Computed values

When ordered Sb2Se2.25S0.75 (P-1) is calculated with r2SCAN+rVV10, the square root of the a-axis mean-square displacement of Sb at 298 K is 0.123 Å, the u_rms(Sb) along b at 298 K is 0.147 Å, the r.m.s. amplitude of thermal vibration of Sb along the c-axis at T = 298 K is 0.130 Å, the square root of the a-axis mean-square displacement of Se at 298 K is 0.115 Å, the u_rms(Se) along b at 298 K is 0.119 Å and the r.m.s. amplitude of thermal vibration of Se along the c-axis at T = 298 K is 0.124 Å.